## AgNiO₄ in Amm2, No. 38
PBE+rVV10L results
mean density of states in a window of roughly ±0.2 eV centred on E_F: 0.503 states/eV per atom

## NiAl2 in P-3m1, -1.6% uniaxial strain along [0001]
PW91 results
mean density of states in a window of roughly ±0.2 eV centred on E_F: 0.410 states/eV per atom

## MnGa2SnO6 in P-6m2
MS2 results
mean density of states in a window of roughly ±0.2 eV centred on E_F: 0.170 states/eV per atom
spin polarisation near the Fermi level: 14.59 %
largest on-site spin moment: 3.666 μ_B

## TiNbN2 in P-6m2, on the lattice of HfNbN2
PBE results
mean density of states in a window of roughly ±0.2 eV centred on E_F: 0.536 states/eV per atom
Fermi-surface average of v_F: 3.141 10⁵ m/s

## O₄RuTa in Cmmm, No. 65
r2SCAN results
mean density of states in a window of roughly ±0.2 eV centred on E_F: 0.558 states/eV per atom

## ordered W₀.₅Mo₀.₅ in R3̄m, No. 166, 6 GPa
LDA results
remark: doubtful: the k-mesh, or the interpolation on it, may be too coarse
mean density of states in a window of roughly ±0.2 eV centred on E_F: 0.780 states/eV per atom
Fermi-surface average of v_F: 6.889 10⁵ m/s

## B2 AgSc
WC results
mean density of states in a window of roughly ±0.2 eV centred on E_F: 0.864 states/eV per atom
Fermi-surface average of v_F: 4.274 10⁵ m/s

## MnFe3 in Cmmm
PBE results
mean density of states in a window of roughly ±0.2 eV centred on E_F: 1.028 states/eV per atom
Fermi-surface average of v_F: 3.011 10⁵ m/s
spin polarisation near the Fermi level: 46.04 %
largest on-site spin moment: 2.297 μ_B

## Nb3ZrN4 in Pm-3m
WC results
remark: doubtful
mean density of states in a window of roughly ±0.2 eV centred on E_F: 0.484 states/eV per atom

## CHfN₂Zr₂ in I4/mmm, No. 139
PBEsol results
mean density of states in a window of roughly ±0.2 eV centred on E_F: 0.263 states/eV per atom

## LaPb3 in Pm-3m, on the lattice of LaIn3
PBEsol results
mean density of states in a window of roughly ±0.2 eV centred on E_F: 0.622 states/eV per atom
Voigt–Reuss–Hill shear modulus: 37.77 GPa
Young's modulus (Voigt–Reuss–Hill average): 99.39 GPa
elastic constant C11: 121.5 GPa
elastic constant C12: 74.05 GPa
elastic constant C44: 51.60 GPa

## CK₄SeZn in R3m, No. 160, (0001) in-plane biaxial strain of -3%
PBE results
remark: doubtful
mean density of states in a window of roughly ±0.2 eV centred on E_F: 0.073 states/eV per atom

## C₄Ta₃W in R3̄m, No. 166, under uniaxial strain of -1% in the [0001] direction
PBEsol results
mean density of states in a window of roughly ±0.2 eV centred on E_F: 0.338 states/eV per atom
strain-induced change in total energy: 1.589 meV atom⁻¹
uniaxial stress σ (positive in tension): -4.559 GPa

## MoCuCo2 in P4/mmm, on the lattice of TaCuCo2
PBEsol results
mean density of states in a window of roughly ±0.2 eV centred on E_F: 1.181 states/eV per atom
Fermi-surface average of v_F: 2.452 10⁵ m/s
largest on-site spin moment: 0.000 μ_B

## ordered Sn₀.₅Ge₀.₅ in I4̄m2, No. 119
PBE results
mean density of states in a window of roughly ±0.2 eV centred on E_F: 0.456 states/eV per atom
Fermi-surface average of v_F: 12.06 10⁵ m/s

## CaCdSb₂Zn in P3m1, No. 156, (0001) in-plane biaxial strain of +1%
LDA results
mean density of states in a window of roughly ±0.2 eV centred on E_F: 0.051 states/eV per atom